With r²SCAN, we obtain for GeSi3 in Pmma a cell volume per atom of 21 Å³ per atom.
Calculations on NaCoF6 in R-3, no. 148 with GGA-PBEsol (remark: doubtful: two programs disagree under PBEsol) yield a maximum spin magnetic moment on a single atom of 1.316 μB.